DFT results

C₂₆H₂₂Br₂N₂O₂ [P1̄, No. 2] by r²SCAN+rVV10 => effective mass m_n* for electrons 12° away from the a axis 2.7 m_0, effective electron mass at 19° to the ab-plane normal 9.4 m_0, conduction-band effective mass at 16° from [011̄] 34 m_0
KLaPaS4 [Imma] by r²SCAN+rVV10 => m_e* along b 0.97 m_0, conduction-band effective mass along c 2.5 m_0, electron effective mass along a 3.1 m_0
ordered K₁.₅Na₀.₅AgH₃ [P3̄m1, No. 164] by r2SCAN => ab-plane effective electron mass 0.85 m_0, conduction-band effective mass along c 0.95 m_0
Rb2GeBr4 [I4/mmm] by r²SCAN+rVV10 => ab-plane effective electron mass 0.16 m_0, conduction-band effective mass along c 9.5 m_0
CsYZnO₃ [Cmcm, No. 63] by r2SCAN => conduction-band effective mass along c 0.38 m_0, electron effective mass along a 0.40 m_0, m_e* along b 0.41 m_0
FrIn5S8 [C2/m] by r2SCAN => conduction-band effective mass at 15° from [101] 0.25 m_0, electron mass transverse to that direction 0.19 m_0
Rb2PrTmS4 [P2/m] by r²SCAN+rVV10 => m_e* along b 0.44 m_0, m_e* at 8° from the (100) plane normal 0.59 m_0, conduction-band effective mass at 8° from the c axis 0.80 m_0
Cs₂SeBr₂Cl₄ [I4/mmm, No. 139] by r²SCAN+rVV10 => ab-plane effective electron mass 0.69 m_0, conduction-band effective mass along c 0.38 m_0
CsRb2KV2O7 [C2/m] by r2SCAN => m_e* along b 3.8 m_0, effective mass m_n* for electrons 3° away from the a axis 4.4 m_0, effective electron mass at 3° to the ab-plane normal 7.1 m_0
RaCr(PO₄)₂ [C2/m, No. 12] by r²SCAN+U => electron effective mass along a 0.50 m_0, m_e* along b 4.5 m_0
RbNa₂SbBr₆ [R3, No. 146] by r²SCAN+rVV10 => ab-plane effective electron mass 5.0 m_0, conduction-band effective mass along c 12 m_0
Ga4B6O15 [R3] by r2SCAN => ab-plane effective electron mass 0.53 m_0, conduction-band effective mass along c 0.55 m_0
PbYInBr₆ [P3̄1c, No. 163] by r²SCAN+rVV10 => ab-plane effective electron mass 2.0 m_0, conduction-band effective mass along c 1.4 m_0
V3O3(PO4)2 [P21/c] by r²SCAN+U => conduction-band effective mass at 14° from [101] 6.5 m_0, conduction-band effective mass at 3° from [101̄] 16 m_0, m_e* along b 27 m_0
Ba₃Ce₂ZrAs₆ [C2/m, No. 12] by r²SCAN+rVV10 => conduction-band effective mass at 11° from [101] 0.99 m_0, m_e* along b 1.1 m_0, conduction-band effective mass at 14° from [101̄] 1.1 m_0
NaTlNpCl₅ [C2/c, No. 15] by r²SCAN+rVV10 => conduction-band effective mass at 2° from the c axis 41 m_0
K₃GeF₇ [P4/mbm, No. 127] by r2SCAN => ab-plane effective electron mass 0.67 m_0, conduction-band effective mass along c 0.66 m_0
Na₂LiAg₃Cl₆ [C2/m, No. 12] by r2SCAN => effective electron mass at 9° to the ab-plane normal 0.38 m_0, m_e* along b 0.39 m_0, effective mass m_n* for electrons 9° away from the a axis 0.40 m_0
TiBrCl₃ [Pmn2₁, No. 31] by r²SCAN+rVV10 => conduction-band effective mass along c 9.3 m_0, electron effective mass along a 26 m_0, m_e* along b 32 m_0
C₆H₈CuN₁₀O₂ [P2₁/c, No. 14] by r²SCAN+rVV10 => conduction-band effective mass at 5° from the c axis 11 m_0, m_e* along b 12 m_0, m_e* at 5° from the (100) plane normal 30 m_0
Rb₂Mg₃SiAs₄ [C222, No. 21] by r²SCAN+rVV10 => electron effective mass along a 0.34 m_0, conduction-band effective mass along c 0.36 m_0, m_e* along b 3.8 m_0
CsCuMnCl5 [C2/c] by r²SCAN+U+rVV10 => conduction-band effective mass at 11° from [101] 1.3 m_0, m_e* along b 1.7 m_0, conduction-band effective mass at 3° from [101̄] 4.6 m_0
Cs₃PmBi₂Te₆ [C2/m, No. 12] by r²SCAN+rVV10 => effective mass m_n* for electrons 2° away from the a axis 0.32 m_0, m_e* along b 0.38 m_0, effective electron mass at 2° to the ab-plane normal 4.4 m_0
Ba₂Cu₂Te₄O₁₁Br₂ [P1̄, No. 2] by r2SCAN => electron effective mass at 20° from the b axis 3.2 m_0, conduction-band effective mass at 16° from [110] 5.2 m_0